First-principles data

GGA-PBE gives cubic SrVO3 (Pm-3m) (remark: doubtful) a magnetization M of 0.06 μ_B/atom.